Simulation summary

crystal	system	functional	remark	transition level above valence band of amorphous In2O3 (+2/+1) [eV]
O vacancy with Mg in place of Hf beside it near the interface of amorphous HfO2 on amorphous In2O3	within non-crystalline In2O3, 0.6 Å from interface no. 1	HSE06 hybrid DFT	one site in one model; a metastable level; the glass itself may hold the carrier; involves a charge at which the stack's own anions bond to each other; this method missed its lab check	1.75